[HSE06] Mg5La (space group P4/mmm) (remark: doubtful: it includes the strain energy of another functional's geometry): energy of formation = -0.1 eV per atom
[vdW-DF-cx] tetragonal AgCu2Cl4 (space group P-42m), under an applied pressure of 1 GPa: computed band gap = 0.0 eV
[r²SCAN] trigonal La3Y2LuO9 (space group P3m1), (10-10) in-plane biaxial strain of -2.25%: energy relative to the unstrained cell = 4.875 meV/atom, mean in-plane stress, positive in tension = -2.355 GPa
[MGGAC] K2AgMnBr6 (space group C2/m), spins ferromagnetic: computed band gap = 0.0 eV